DFT results

Calculations on MnRu2Te [Fm-3m, cubic] with DFT (PBE) yield a total magnetic moment per atom of 1.21 μB/atom.

Calculations on CuGaGeS4 [P2] with r2SCANh yield a total magnetic moment per atom of 0.00 μB/atom.